Calculated properties

Crystal; Space group; System; Method; Remark; Theoretical widest gap near the Fermi level [eV]; Theoretical gap between filled and empty levels [eV]
ordered AgTe0.5SSe0.5; No. 9; Bi substitutional on Te (BiTe), 1-in-8 replacement; HSE; doubtful: the cell isn't fully relaxed; 2.106; 0.000